Calculations on an O atom (bonded to 2 In and 1 Ga at 1.84 to 2.17 Å) in amorphous InGaZnO$_4$ quenched at 270 K/ps (defect-free quenched configuration #1) with HSE06 on r²SCAN geometries (remark: such values missed their lab check; a learned potential made the glass) yield a ¹⁷O C_Q of 6.40 MHz.